Computed values

formula	space group	method	electrons per atom (filled shells, Ru 4d)	band centre from the Fermi level (filled shells, Ru 4d) [eV]	electrons per atom (filled shells, O 2p)	band centre from the Fermi level (filled shells, O 2p) [eV]
Sr3Ru4O12	I4/mmm	r2SCAN meta-GGA	5.8	-4.27	5.0	-3.85